compound	symmetry	experimental value	functional	remark	result
zinc blende manganese telluride	-	a = 6.338 Å (α, zinc blende, 298 K); MnTe (α, NiAs type, P63/mmc): density 6.062 g/cm³ (298 K, X-ray unit cell volume)	DFT (PBEsol)	not the ground state	ρ 5.009 g cm⁻³; average distance from each atom to its closest neighbor 2.699 angstrom; length of lattice vector a 6.232 angstrom; average Mn-site bond length (4 nearest neighbors) 2.699 angstrom
Ta5Cr	P-3m1	-	r2SCAN meta-GGA	-	ρ 15.56 g cm⁻³; average distance from each atom to its closest neighbor 2.777 angstrom; length of lattice vector a 4.572 angstrom; cell length c 5.642 angstrom; average Cr-site bond length (8 nearest neighbors) 2.785 angstrom